Simulation summary

## TiB [Pnma, no. 62], (110) face, slab thickness = 5.4 Å
DFT-PBEsol results
density of states within about 0.2 eV of the Fermi level: 0.812 states/eV per atom

## Lu2Ni2In [P4/mbm], (100) surface, 10.8 Å film
optPBE-vdW results
remark: doubtful
density of states within about 0.2 eV of the Fermi level: 0.668 states/eV per atom

## TaZr₃Si₂ [Fmm2, no. 42], (110) face, slab thickness = 9.0 Å
DFT-r2SCAN results
density of states within about 0.2 eV of the Fermi level: 0.772 states/eV per atom

## MnCoCaGe₂ [I-4m2, no. 119], (100) face, slab thickness = 5.9 Å
DFT (LDA) results
density of states within about 0.2 eV of the Fermi level: 0.739 states/eV per atom
largest spin moment on one atom: 2.820 μB